Computed values

NbN(100) + 1.3 H/nm² (adsorbed on the bare surface), reaction 1/2 H2(g) → H(surface), 0.78 nm² supercell by r2SCAN+rVV10 (remark: not checked against measurements) -> coverage-averaged reaction energy, 0 → this coverage -0.06 eV
MgO(111) (hydroxylated, initial bridging OH: 13.1 nm⁻², OH replaced by Br: 13.1 nm⁻²), reaction OH(surface) + 1/2 Br2(g) → Br(surface) + 1/2 O2(g) + 1/2 H2(g), 0.92 nm² supercell by HSE06//r2SCAN+rVV10 (remark: not checked against measurements; a rebuilt layer, which a real surface needn't reach) -> coverage-averaged reaction energy, 0 → this coverage 2.38 eV
(2×1) Ge(100) with H on every dimer atom, one each, after 6.3 nm⁻² of the H is displaced by Cl, reaction H(surface) + 1/2 Cl2(g) → Cl(surface) + 1/2 H2(g), 1.28 nm² supercell by r2SCAN+rVV10 (remark: this method missed its lab check on metals) -> coverage-averaged reaction energy, 0 → this coverage -1.58 eV
ZrN(100) + 7.2 I/nm² (adsorbed on the bare surface), reaction I(g) → I(surface), 0.84 nm² supercell by RPBE//r2SCAN+rVV10 (remark: not checked against measurements) -> coverage-averaged reaction energy, 0 → this coverage -2.21 eV
initially bare Nb(110), after adsorbing 4.3 Br per nm², reaction 1/2 Br2(g) → Br(surface), 0.92 nm² cell by RPBE//r2SCAN+rVV10 (remark: r2SCAN+rVV10 missed its lab check) -> coverage-averaged reaction energy, 0 → this coverage -2.67 eV, interval-averaged reaction energy (coverage from 3.3/nm² to the current coverage) -2.41 eV
hydroxylated monoclinic ZrO₂(001), with 7.5 bridging OH per nm², after replacing 5.6 OH per nm² by Cl, reaction OH(surface) + HCl(g) → Cl(surface) + H2O(g), 1.07 nm² supercell by r2SCAN+rVV10 (remark: not checked against measurements) -> coverage-averaged reaction energy, 0 → this coverage 0.03 eV, interval-averaged reaction energy (coverage from 3.7/nm² to the current coverage) 0.11 eV
initially bare InP(110), after adsorbing 1.4 N per nm², reaction N(g) → N(surface), 1.47 nm² cell by r2SCAN+rVV10 (remark: this method missed its lab check on metals; a rebuilt layer, which a real surface needn't reach; this coverage is unstable against its neighbours, or a lower structure was missed) -> coverage-averaged reaction energy, 0 → this coverage -4.19 eV
initially pristine α-Al₂O₃(11̄02) with HBr adsorbed at 4.1 nm⁻², reaction HBr(g) → HBr(surface, split or whole), 1.22 nm² supercell by r2SCAN+rVV10 (remark: not checked against measurements) -> coverage-averaged reaction energy, 0 → this coverage -2.05 eV, interval-averaged reaction energy (coverage from 1.6/nm² to the current coverage) -2.03 eV
bare W(110) following iodine adsorption, 4.7 × 10¹⁴ cm⁻² I added, reaction HI(g) → I(surface) + 1/2 H2(g), 0.85 nm² supercell by rev-vdW-DF2//r2SCAN+rVV10 (remark: r2SCAN+rVV10 missed its lab check) -> coverage-averaged reaction energy, 0 → this coverage -2.47 eV
bare Ag(111) following oxygen adsorption, 20.8 × 10¹⁴ cm⁻² O added, reaction O(g) → O(surface), 0.86 nm² supercell by r2SCAN+rVV10 (remark: this method missed its lab check; a rebuilt layer, which a real surface needn't reach; the slab may be too thin) -> coverage-averaged reaction energy, 0 → this coverage -3.32 eV
bare Rh(111) following fluorine adsorption, 24.1 × 10¹⁴ cm⁻² F added, reaction 1/2 F2(g) → F(surface), 0.75 nm² supercell by RPBE//r2SCAN+rVV10 (remark: r2SCAN+rVV10 missed its lab check; a rebuilt layer, which a real surface needn't reach; r2SCAN+rVV10's magnetism here may be an artefact) -> coverage-averaged reaction energy, 0 → this coverage -1.86 eV, interval-averaged reaction energy (coverage from 16.1/nm² to the current coverage) -1.89 eV
H-terminated 4H-SiC(0001̄) (one H per top C atom) after adsorption of 2.0 HCl per nm², reaction HCl(g) → HCl(surface, split or whole), 0.98 nm² supercell by r2SCAN+rVV10 (remark: this method missed its lab check on metals; a rebuilt layer, which a real surface needn't reach; on the hexagonally stacked one of this polytype's two terraces) -> coverage-averaged reaction energy, 0 → this coverage -0.48 eV, interval-averaged reaction energy (coverage from 1.0/nm² to the current coverage) -0.42 eV
HfN(100) + 14.7 F/nm² (adsorbed on the bare surface), reaction 1/2 F2(g) → F(surface), 0.81 nm² supercell by rev-vdW-DF2//r2SCAN+rVV10 (remark: not checked against measurements; a rebuilt layer, which a real surface needn't reach; r2SCAN+rVV10's magnetism here may be an artefact) -> coverage-averaged reaction energy, 0 → this coverage -4.64 eV, interval-averaged reaction energy (coverage from 9.8/nm² to the current coverage) -4.15 eV
reconstructed hydroxylated tetragonal SrTiO₃(001), SrO-terminated, with OH bridging two Sr and lattice OH, after replacing 5.0 OH per nm² by Cl, reaction OH(surface) + HCl(g) → Cl(surface) + H2O(g), 1.21 nm² supercell by r2SCAN+rVV10 (remark: not checked against measurements; a rebuilt layer, which a real surface needn't reach) -> coverage-averaged reaction energy, 0 → this coverage -0.78 eV, interval-averaged reaction energy (coverage from 3.3/nm² to the current coverage) -0.41 eV
initially bare α-quartz SiO2(0001), closed by siloxane bridges, after replacing 1.4 O per nm² by S, reaction O(surface) + 1/2 S2(g) → S(surface) + 1/2 O2(g), 1.44 nm² supercell by RPBE//r2SCAN+rVV10 (remark: not checked against measurements) -> coverage-averaged reaction energy, 0 → this coverage 3.22 eV
initially bare Ta(110), after adsorbing 3.3 Cl per nm², reaction Cl(g) → Cl(surface), 0.92 nm² cell by r2SCAN+rVV10 (remark: this method missed its lab check) -> coverage-averaged reaction energy, 0 → this coverage -5.11 eV
initially bare Ir(100), after adsorbing 27.2 F per nm², reaction F(g) → F(surface), 1.18 nm² cell by RPBE//r2SCAN+rVV10 (remark: r2SCAN+rVV10 missed its lab check; a rebuilt layer, which a real surface needn't reach) -> coverage-averaged reaction energy, 0 → this coverage -2.73 eV
GaAs(110) + 26.6 O/nm² (adsorbed on the bare surface), reaction 1/2 O2(g) → O(surface), 1.35 nm² supercell by rev-vdW-DF2//r2SCAN+rVV10 (remark: r2SCAN+rVV10 missed its lab check on metals; a rebuilt layer, which a real surface needn't reach) -> coverage-averaged reaction energy, 0 → this coverage -2.36 eV, interval-averaged reaction energy (coverage from 17.7/nm² to the current coverage) -2.33 eV
bare Au(111) following fluorine adsorption, 20.6 × 10¹⁴ cm⁻² F added, reaction F(g) → F(surface), 0.87 nm² supercell by RPBE//r2SCAN+rVV10 (remark: r2SCAN+rVV10 missed its lab check; a rebuilt layer, which a real surface needn't reach) -> coverage-averaged reaction energy, 0 → this coverage -2.30 eV
OH/H-terminated GaN(101̄0) (OH on every top Ga, H on every top N) with 4.1 OH nm⁻² exchanged for F, reaction OH(surface) + HF(g) → F(surface) + H2O(g), 0.99 nm² supercell by HSE06//r2SCAN+rVV10 (remark: not checked against measurements) -> coverage-averaged reaction energy, 0 → this coverage -0.28 eV, interval-averaged reaction energy (coverage from 2.0/nm² to the current coverage) -0.28 eV
initially bare cubic TaN(100), after replacing 7.8 N per nm² by 2 O each, reaction N(surface) + O2(g) → 2 O(surface) + 1/2 N2(g), 0.77 nm² cell by rev-vdW-DF2//r2SCAN+rVV10 (remark: not checked against measurements; a rebuilt layer, which a real surface needn't reach; r2SCAN+rVV10's magnetism here may be an artefact; the slab may be too thin; the starting surface has a lower form) -> coverage-averaged reaction energy, 0 → this coverage -6.52 eV
initially bare Ru(10-10), after adsorbing 2.2 I per nm², reaction HI(g) → I(surface) + 1/2 H2(g), 0.92 nm² cell by RPBE//r2SCAN+rVV10 (remark: r2SCAN+rVV10 missed its lab check; r2SCAN+rVV10's magnetism here may be an artefact) -> coverage-averaged reaction energy, 0 → this coverage -1.86 eV
pristine rutile GeO₂(110) after substitution of 2 Br for each of 2.8 O/nm², reaction O(surface) + Br2(g) → 2 Br(surface) + 1/2 O2(g), 1.07 nm² supercell by HSE06//r2SCAN+rVV10 (remark: not checked against measurements; sensitive to the slab's thickness) -> coverage-averaged reaction energy, 0 → this coverage 0.85 eV
Si(111), with one OH on each top Si atom, after replacing 7.8 OH per nm² by Cl, reaction OH(surface) + 1/2 Cl2(g) → Cl(surface) + 1/2 O2(g) + 1/2 H2(g), 1.15 nm² cell by r2SCAN+rVV10 (remark: this method missed its lab check on metals) -> coverage-averaged reaction energy, 0 → this coverage 1.39 eV
rutile-type SnO₂(110) slab with 7.0 HBr per nm² adsorbed on its originally bare surface, reaction HBr(g) → HBr(surface, split or whole), 1.29 nm² supercell by r2SCAN+rVV10 (remark: not checked against measurements; a rebuilt layer, which a real surface needn't reach; sensitive to the slab's thickness) -> coverage-averaged reaction energy, 0 → this coverage -1.64 eV, interval-averaged reaction energy (coverage from 4.7/nm² to the current coverage) -0.62 eV
bare Mo(100) following hydrogen adsorption, 1.3 × 10¹⁴ cm⁻² H added, reaction H(g) → H(surface), 0.79 nm² supercell by RPBE//r2SCAN+rVV10 (remark: r2SCAN+rVV10 missed its lab check; r2SCAN+rVV10's magnetism here may be an artefact) -> coverage-averaged reaction energy, 0 → this coverage -2.92 eV
rearranged form of bare C54-TiSi₂(001), after adsorbing 5.1 F per nm², reaction HF(g) → F(surface) + 1/2 H2(g), 1.57 nm² supercell by RPBE//r2SCAN+rVV10 (remark: not checked against measurements; a rebuilt layer, which a real surface needn't reach) -> coverage-averaged reaction energy, 0 → this coverage -1.48 eV
initially bare α-MoO3(010), after replacing 7.0 O per nm² by S, reaction O(surface) + H2S(g) → S(surface) + H2O(g), 1.29 nm² supercell by RPA@PBEsol//r2SCAN+rVV10 (remark: not checked against measurements; the slab may be too thin) -> coverage-averaged reaction energy, 0 → this coverage -0.22 eV
rearranged bare (0001)-oriented beta-Si₃N₄ surface after adsorbing 5.3 × 10¹⁴ Cl atoms/cm², reaction Cl(g) → Cl(surface), 1.50 nm² supercell by rev-vdW-DF2//r2SCAN+rVV10 (remark: not checked against measurements; a rebuilt layer, which a real surface needn't reach; its edge-sharing tetrahedra may be unusually reactive) -> coverage-averaged reaction energy, 0 → this coverage -3.59 eV